DFT results

Calculations on Si–O bond hydrolysis of Si(OH)3-OH in water (associative route in pure H₂O, 3 explicit waters in addition to the reactants) with ωB97M-V/SMD//B3LYP-D4 (remark: this method missed its lab check) yield a maximum Gibbs energy rise from the reactants or any minimum to a later transition state at 25 °C of 93.1 kJ mol⁻¹ and a log10 of the Eyring rate constant per bond (s⁻¹) in pure water at 25 °C of -3.5. Calculations on the aqueous cleavage of the Si-N bond of SiF3-NHSiH3 (a cluster model of silicon nitride) by water (helped by NH4⁺) (3 extra explicit H2O, [etchant] = 1 M, associative pathway) with PBE0-D3(BJ)/SMD//B3LYP-D4 (remark: this method missed its lab check; ωB97M-V's Si-N barriers are far below those from measured etch rates) yield a maximum Gibbs energy rise from the reactants or any minimum to a later transition state at 25 °C of 34.4 kJ mol⁻¹ and a log10(k_Eyring/s⁻¹) per bond at 25 °C with 1 mol/L etchant of 6.8. With PBE0-D3(BJ)/SMD//B3LYP-D4, we obtain for the aqueous cleavage of the Si-Si bond of Si(SiH3)2(OH)-SiH3 (a cluster model of silicon) by HCl (3 further explicit waters, etchant at 1 mol/L, its parts already together, direct path with no adduct) (remark: this method missed its lab check) a maximum Gibbs energy rise from the reactants or any minimum to a later transition state at 25 °C of 122.1 kJ mol⁻¹ and a decadic logarithm of the Eyring–Polanyi rate per bond in s⁻¹ at 25 °C with the pre-formed etchant complex at 1 mol dm⁻³ of -8.6. With ωB97M-V/SMD//B3LYP-D4, we obtain for the aqueous Ge(GeH3)(OH)2-H + HF2⁻ reaction (Ge–H scission in a cluster model of Ge) (3 additional explicit water molecules, 1 M etchant, direct pathway without an adduct, not the lowest path found) (remark: this method missed its lab check; ωB97M-V's barriers for Ge and SiGe are far above those from measured etch rates) a maximum Gibbs energy rise from the reactants or any minimum to a later transition state at 25 °C of 116.5 kJ mol⁻¹. Calculations on the aqueous oxidation of the Si-H bond of SiH(GeH3)F-H (a cluster model of SiGe) by HO2⁻ (3 further explicit waters, etchant at 1 mol/L, multistep oxidation) with PBE0-D3(BJ)/SMD//B3LYP-D4 (remark: this method missed its lab check) yield a maximum Gibbs energy rise from the reactants or any minimum to a later transition state at 25 °C of 54.5 kJ mol⁻¹ and a log10(k_Eyring/s⁻¹) per bond at 25 °C with 1 mol/L etchant of 3.3. With ωB97M-V/C-PCM//B3LYP-D4, we obtain for the aqueous cleavage of the Si-N bond of Si(OH)3-NH2 (a cluster model of silicon nitride) by water (6 further explicit waters, in pure water, an alternative to the lowest path found, associative path) (remark: this method missed its lab check; ωB97M-V's Si-N barriers are far below those from measured etch rates) a maximum Gibbs energy rise from the reactants or any minimum to a later transition state at 25 °C of 62.7 kJ mol⁻¹. Calculations on the aqueous oxidation of the Ge-Si bond of GeH-Si at a corner of a ten-atom cage cut from silicon and capped with H, as on a (111) face, with Si elsewhere (a cluster model of SiGe) by H2O2 (3 further explicit waters, etchant at 1 mol/L, an alternative to the lowest path found, one-step oxidation) with ωB97M-V/C-PCM//B3LYP-D4 (remark: this method missed its lab check; ωB97M-V's barriers for Ge and SiGe are far above those from measured etch rates) yield a maximum Gibbs energy rise from the reactants or any minimum to a later transition state at 25 °C of 147.7 kJ mol⁻¹. Calculations on the aqueous cleavage of the Si-O bond of SiF2-O in the ring SiF2O(SiH2O)3 (a cluster model of SiO2) by water (pure water, 3 explicit water molecules added, associative alternative to the lowest pathway identified) with r²SCAN-D4/SMD//B3LYP-D4 (remark: this method missed its lab check) yield a maximum Gibbs energy rise from the reactants or any minimum to a later transition state at 25 °C of 42.0 kJ mol⁻¹. Calculations on the oxidation of the Si-Si bond in the silicon cluster model SiH2(OH)-SiH2OH by H2O2 in aqueous solution (with 3 extra water molecules treated explicitly, 1 mol L⁻¹ etchant, oxidation via a multistep mechanism) with ωB97M-V/C-PCM//B3LYP-D4 (remark: this method missed its lab check) yield a maximum Gibbs energy rise from the reactants or any minimum to a later transition state at 25 °C of 87.9 kJ mol⁻¹ and a log10(k_Eyring/s⁻¹) per bond at 25 °C with 1 mol/L etchant of -2.6. Calculations on the aqueous cleavage of the Si-Ge bond of SiH(SiH3)2-GeH3 (a cluster model of SiGe) by OH⁻ (3 further explicit waters, etchant at 1 mol/L, an alternative to the lowest path found, direct path with no adduct) with r²SCAN-D4/SMD//B3LYP-D4 (remark: this method missed its lab check; ωB97M-V's barriers for Ge and SiGe are far above those from measured etch rates) yield a maximum Gibbs energy rise from the reactants or any minimum to a later transition state at 25 °C of 63.0 kJ mol⁻¹. With LC-ωPBE-D3(BJ)/SMD//B3LYP-D4, we obtain for the aqueous cleavage of the Si-O bond of Si(OCH2CH3)3-OCH2CH3 by water (3 further explicit waters, in pure water, associative path) (remark: this method missed its lab check) a maximum Gibbs energy rise from the reactants or any minimum to a later transition state at 25 °C of 103.1 kJ mol⁻¹ and a log10 of the Eyring rate constant per bond (s⁻¹) in pure water at 25 °C of -5.3. With PBE0-D3(BJ)/SMD//B3LYP-D4, we obtain for Ge-Ge bond cleavage in GeH(GeH3)F-GeH3 (a cluster model of germanium) by HF2⁻ in aqueous solution (3 extra explicit H2O, [etchant] = 1 M, associative pathway) (remark: this method missed its lab check; ωB97M-V's barriers for Ge and SiGe are far above those from measured etch rates) a maximum Gibbs energy rise from the reactants or any minimum to a later transition state at 25 °C of 141.3 kJ mol⁻¹ and a log10(k_Eyring/s⁻¹) per bond at 25 °C with 1 mol/L etchant of -12.0. Calculations on Ge–Si bond scission in aqueous GeH2(SiH3)-SiH3, a molecular model of SiGe, by H2O with the aid of H3PO4 (direct mechanism with no adduct intermediate, 3 additional explicit waters, etchant concentration 1 mol/L) with PBE0-D3(BJ)/SMD//B3LYP-D4 (remark: this method missed its lab check; ωB97M-V's barriers for Ge and SiGe are far above those from measured etch rates) yield a maximum Gibbs energy rise from the reactants or any minimum to a later transition state at 25 °C of 201.9 kJ mol⁻¹ and a log10(k_Eyring/s⁻¹) per bond at 25 °C with 1 mol/L etchant of -22.6. Calculations on the aqueous cleavage of the Si-O bond of Si(OSi(OH)3)2(OH)-OSi(OH)3 (a cluster model of SiO2) by acid hydrolysis with H3O⁺ (3 additional explicit water molecules, 1 M etchant, direct pathway without an adduct, not the lowest path found) with ωB97M-V/SMD//B3LYP-D4 (remark: this method missed its lab check; probably too high, as the hydronium must stay beside the bond) yield a maximum Gibbs energy rise from the reactants or any minimum to a later transition state at 25 °C of 101.6 kJ mol⁻¹. Calculations on Si-C bond breaking in the Si(OH)3-CH2SiH3 model cluster for SiC or SiCO (etchant: HF, solvent: water) (3 additional explicit water molecules, 1 M etchant, direct pathway without an adduct, not the lowest path found) with DLPNO-CCSD(T)/CBS//B3LYP-D4 plus ωB97M-V/SMD solvation (remark: this method missed its lab check) yield a maximum Gibbs energy rise from the reactants or any minimum to a later transition state at 25 °C of 179.1 kJ mol⁻¹. With PBE0-D3(BJ)/SMD//B3LYP-D4, we obtain for the reaction of H2O2 with Y(OH)2(H2O)–OY(OH)2(H2O) (model compound for Y2O3) in water that cleaves the Y–O linkage but not the reagent's O–O bond (alternative path (not the lowest found) with the incoming ligand adding to the metal first, 3 extra explicit waters, 1 M etchant) (remark: this method missed its lab check; the metal has fewer neighbors than in many solids, so may react far more easily than its film; the metal may hold too few waters; ωB97M-V's barriers on metals are below measured ones; forms with a further bridge, which can be much lower, were left out) a maximum Gibbs energy rise from the reactants or any minimum to a later transition state at 25 °C of 47.2 kJ mol⁻¹. With DLPNO-CCSD(T)/CBS//B3LYP-D4 plus ωB97M-V/SMD solvation, we obtain for the aqueous cleavage of the Si-Si bond of SiH(SiH3)(OH)-SiH3 (a cluster model of silicon) by water (helped by H3PO4) (3 further explicit waters, etchant at 1 mol/L, associative path) (remark: this method missed its lab check) a maximum Gibbs energy rise from the reactants or any minimum to a later transition state at 25 °C of 124.7 kJ mol⁻¹ and a log10(k_Eyring/s⁻¹) per bond at 25 °C with 1 mol/L etchant of -9.1. Calculations on the aqueous cleavage of the Si-N bond of SiH2(NH2)-NHSiH3 (a cluster model of hydrogen-rich nitride or polysilazane) by OH⁻ (3 further explicit waters, etchant at 1 mol/L, an alternative to the lowest path found, associative path) with DLPNO-CCSD(T)/CBS//B3LYP-D4 plus ωB97M-V/SMD solvation (remark: this method missed its lab check; ωB97M-V's Si-N barriers are far below those from measured etch rates) yield a maximum Gibbs energy rise from the reactants or any minimum to a later transition state at 25 °C of 56.3 kJ mol⁻¹. With LC-ωPBE-D3(BJ)/SMD//B3LYP-D4, we obtain for HF-induced splitting of Zr(OH)2F-OZr(OH)3 (ZrO2 model cluster) at its Zr–O bond under aqueous conditions (with 3 extra explicit water molecules and 1 M etchant, route where the new group first attaches to the metal) (remark: this method missed its lab check; another path, with a much lower barrier, may be taken instead; the metal has fewer neighbors than in many solids, so may react far more easily than its film; the metal may hold too few waters; ωB97M-V's barriers on metals are below measured ones; forms with a further bridge, which can be much lower, were left out) a maximum Gibbs energy rise from the reactants or any minimum to a later transition state at 25 °C of 36.1 kJ mol⁻¹ and a log10(k_Eyring/s⁻¹) per bond at 25 °C with 1 mol/L etchant of 6.5. Calculations on the reaction in which two HF molecules split the Si–C bond of SiF3–CH3 (a cluster model of a low-dielectric-constant organosilicate) in water (associative route in 1 M pre-associated etchant with 3 extra explicit solvent waters) with DLPNO-CCSD(T)/CBS//B3LYP-D4 plus ωB97M-V/SMD solvation (remark: this method missed its lab check) yield a maximum Gibbs energy rise from the reactants or any minimum to a later transition state at 25 °C of 151.9 kJ mol⁻¹ and a decadic logarithm of the Eyring–Polanyi rate per bond in s⁻¹ at 25 °C with the pre-formed etchant complex at 1 mol dm⁻³ of -13.8. Calculations on the wet-etch step in which aqueous HF2⁻ and NH4⁺ together break the Si-O bond of the SiO2 model Si(OH)2F-OSi(OH)3 (associative route in 1 M pre-associated etchant with 3 extra explicit solvent waters) with LC-ωPBE-D3(BJ)/SMD//B3LYP-D4 (remark: this method missed its lab check) yield a maximum Gibbs energy rise from the reactants or any minimum to a later transition state at 25 °C of 50.1 kJ mol⁻¹ and a decadic logarithm of the Eyring–Polanyi rate per bond in s⁻¹ at 25 °C with the pre-formed etchant complex at 1 mol dm⁻³ of 4.0. With ωB97M-V/SMD//B3LYP-D4, we obtain for B–O bond cleavage in B(OH)2-OSi(OH)3 (a borosilicate glass cluster model) by H2SO4 in aqueous solution (associative route in 1 M pre-associated etchant with 3 extra explicit solvent waters) (remark: this method missed its lab check) a maximum Gibbs energy rise from the reactants or any minimum to a later transition state at 25 °C of 59.8 kJ mol⁻¹ and a decadic logarithm of the Eyring–Polanyi rate per bond in s⁻¹ at 25 °C with the pre-formed etchant complex at 1 mol dm⁻³ of 2.3. Calculations on H3O⁺-assisted cleavage of the Si–O bond by H3PO4 in water for the Si(OSiH3)2(OH)-OSiH3 cluster model of SiO2 (associative route in 1 M pre-associated etchant with 3 extra explicit solvent waters) with PBE0-D3(BJ)/SMD//B3LYP-D4 (remark: this method missed its lab check) yield a maximum Gibbs energy rise from the reactants or any minimum to a later transition state at 25 °C of 68.6 kJ mol⁻¹ and a decadic logarithm of the Eyring–Polanyi rate per bond in s⁻¹ at 25 °C with the pre-formed etchant complex at 1 mol dm⁻³ of 0.8. With ωB97M-V/C-PCM//B3LYP-D4, we obtain for the aqueous cleavage of the Zn-O bond of Zn(OH)(H2O)2-OSn(OH)3 (a cluster model of an oxide of In, Ga, Zn or Sn, such as IGZO or ITO) by oxalic acid (3 further explicit waters, etchant at 1 mol/L, a path on which the metal first binds the new group) (remark: this method missed its lab check; the vibrations don't confirm a saddle; the metal has fewer neighbors than in many solids, so may react far more easily than its film; the metal may hold too few waters; ωB97M-V's barriers on metals are below measured ones; forms with a further bridge, which can be much lower, were left out) a maximum Gibbs energy rise from the reactants or any minimum to a later transition state at 25 °C of 50.1 kJ mol⁻¹ and a log10(k_Eyring/s⁻¹) per bond at 25 °C with 1 mol/L etchant of 4.0. Calculations on HCl-induced splitting of GeCl3-OGeH3 (GeO2 model cluster) at its Ge–O bond under aqueous conditions (associative route in 1 M pre-associated etchant with 3 extra explicit solvent waters) with ωB97M-V/SMD//B3LYP-D4 (remark: this method missed its lab check) yield a maximum Gibbs energy rise from the reactants or any minimum to a later transition state at 25 °C of 52.2 kJ mol⁻¹ and a decadic logarithm of the Eyring–Polanyi rate per bond in s⁻¹ at 25 °C with the pre-formed etchant complex at 1 mol dm⁻³ of 3.7. With r²SCAN-D4/SMD//B3LYP-D4, we obtain for the aqueous cleavage of the Si-H bond of Si(OSiH3)3-H (a cluster model of silicon's native oxide) by NH3 (3 further explicit waters, etchant at 1 mol/L, an alternative to the lowest path found, associative path) (remark: this method missed its lab check) a maximum Gibbs energy rise from the reactants or any minimum to a later transition state at 25 °C of 113.7 kJ mol⁻¹. With r²SCAN-D4/SMD//B3LYP-D4, we obtain for the splitting of the silicon–hydrogen bond of Si(GeH3)(OH)2–H (a cluster mimicking SiGe) by the OH⁻ anion in water (with 3 extra explicit water molecules and 1 M etchant, via an associative route other than the lowest route identified) (remark: this method missed its lab check) a maximum Gibbs energy rise from the reactants or any minimum to a later transition state at 25 °C of 50.2 kJ mol⁻¹. With ωB97M-V/SMD//B3LYP-D4, we obtain for the aqueous oxidation of the Si-H bond of Si(SiH3)(PH2)(OH)-H (a cluster model of silicon with phosphorus) by H2O2 (alternative path (not the lowest found) via multi-step oxidation, 3 extra explicit waters, 1 M etchant) (remark: this method missed its lab check; probably too high, as this functional overestimates saddles with a long O-O bond) a maximum Gibbs energy rise from the reactants or any minimum to a later transition state at 25 °C of 132.2 kJ mol⁻¹. Calculations on the aqueous cleavage of the Si-Cl bond of Si(SiH3)3-Cl (a cluster model of silicon after a halogen's etch) by water (helped by HF) (3 further explicit waters, etchant at 1 mol/L, an alternative to the lowest path found, direct path with no adduct) with ωB97M-V/C-PCM//B3LYP-D4 (remark: this method missed its lab check) yield a maximum Gibbs energy rise from the reactants or any minimum to a later transition state at 25 °C of 48.3 kJ mol⁻¹. Calculations on Si–H bond scission by HF(aq) in the Si(SiH3)(SnH3)(OH)–H cluster model of SiGeSn (3 extra explicit H2O, [etchant] = 1 M, associative pathway) with ωB97M-V/C-PCM//B3LYP-D4 (remark: this method missed its lab check) yield a maximum Gibbs energy rise from the reactants or any minimum to a later transition state at 25 °C of 74.4 kJ mol⁻¹ and a log10(k_Eyring/s⁻¹) per bond at 25 °C with 1 mol/L etchant of -0.2. Calculations on the aqueous reaction of the HF2⁻ ion with Zr(OH)3–OSi(OH)3 (a molecular model of zirconium silicate) to cleave the Zr–O linkage (with 3 extra explicit water molecules and 1 M etchant, route where the new group first attaches to the metal) with LC-ωPBE-D3(BJ)/SMD//B3LYP-D4 (remark: this method missed its lab check; the metal has fewer neighbors than in many solids, so may react far more easily than its film; the metal may hold too few waters; ωB97M-V's barriers on metals are below measured ones; forms with a further bridge, which can be much lower, were left out) yield a maximum Gibbs energy rise from the reactants or any minimum to a later transition state at 25 °C of 52.5 kJ mol⁻¹ and a log10(k_Eyring/s⁻¹) per bond at 25 °C with 1 mol/L etchant of 3.6. With LC-ωPBE-D3(BJ)/SMD//B3LYP-D4, we obtain for Si–Si bond scission in Si(SiH3)2(OH)-SiH3 (Si cluster model) by aqueous F⁻ in the presence of NH4⁺ (associative route in 1 M pre-associated etchant with 3 extra explicit solvent waters) (remark: this method missed its lab check) a maximum Gibbs energy rise from the reactants or any minimum to a later transition state at 25 °C of 87.9 kJ mol⁻¹ and a decadic logarithm of the Eyring–Polanyi rate per bond in s⁻¹ at 25 °C with the pre-formed etchant complex at 1 mol dm⁻³ of -2.6.